crystal & system & theory & remark & CBM depth below vacuum [eV] \\
\hline
ZrSnS$_4$ & 2D form & DFT-r2SCAN & - & 6.3 \\
BiSbSeTe$_2$ & 2D form, +3% uniaxial strain in its plane, at right angles to a shortest lattice vector & DFT-PBEsol & - & 4.7 \\
ordered In$_{0.75}$Ga$_{0.25}$Se & 2D form & DFT-PBE & doubtful & 4.2 \\
PtZrTiS6 & sheet, +3% biaxial strain in its plane & DFT-HSE06 & - & 5.1 \\
titanium dibromide & 2D form & DFT-r2SCAN & - & 4.2 \\
InGaS2 & sheet & DFT-r2SCAN & doubtful & 4.1 \\
GeSb$_2$SeTe$_3$ & 2D form, -2.4% biaxial strain in its plane & DFT-HSE06 & doubtful & 4.2 \\
HfPtSe$_3$Te & 2D form, +0.8% biaxial strain in its plane & DFT (LDA) & doubtful & 4.7 \\
VReS2Se2 & atomically thin sheet & rSCAN & doubtful & 4.8 \\
SrBiSe2F & sheet & LAK & - & 4.3 \\
InGaSe2 & sheet, on the lattice of InGaS2 & DFT-r2SCAN & doubtful & 3.9 \\
In2TeSe & sheet, +0.75% biaxial strain in its plane & DFT-r2SCAN & doubtful & 4.2 \\
GaS & sheet, +1.5% uniaxial strain in its plane, at right angles to a shortest lattice vector & DFT-PBE & - & 3.6 \\
ScSbSe$_2$Te & 2D form & DFT-PBEsol & doubtful & 4.1 \\
tungsten diselenide & 2D form & DFT-PBE & - & 3.6 \\
ordered WS$_{0.5}$Se$_{1.5}$ & 2D form & DFT-PBEsol & doubtful & 3.4 \\
SnGeHf$_2$O$_6$ & 2D form, +1% biaxial strain in its plane & DFT-r2SCAN & doubtful & 2.6 \\
ZrSnSSe$_3$ & 2D form & HSEsol & doubtful: the step to a band edge, which was taken from another method's bands, may not hold here & 6.2 \\
Bi$_2$Sb$_4$Te$_9$ & 2D form, -2% biaxial strain in its plane & rSCAN & - & 4.1 \\
SnSSe & sheet & DFT-PBE & - & 5.3 \\
ScAsSe$_2$Te & 2D form & DFT-r2SCAN & doubtful & 4.3 \\
SrBi2O4 & sheet & HSE06@PBE & - & 1.8 \\
germanium selenide & 2D form, +2% biaxial strain in its plane & PW91 & - & 3.6 \\
SnBiSbTe$_4$ & 2D form & DFT-PBE & - & 4.4 \\
GeP & sheet, +0.5% biaxial strain in its plane & DFT-PBEsol & - & 4.1 \\
HfZrP$_2$Br$_2$ & 2D form & DFT-PBE & doubtful & 4.6 \\
ZnSiBr$_6$ & 2D form & HSE06@PBE & - & 4.0 \\
ordered W$_{0.5}$Mo$_{0.5}$S$_2$ & 2D form, +1% biaxial strain in its plane & DFT-r2SCAN & - & 4.4 \\
ordered W$_{0.5}$Mo$_{0.5}$Se$_2$ & 2D form, +2% biaxial strain in its plane & DFT-PBEsol & - & 3.9 \\
Al$_4$TeSe$_2$S & 2D form & DFT (LDA) & doubtful & 4.2 \\
MoSSe & 2D form, +2% biaxial strain in its plane & DFT-HSE06 & doubtful & 4.7 \\
InGaSSe & 2D form, +1% biaxial strain in its plane & HSE06@PBE & - & 4.4 \\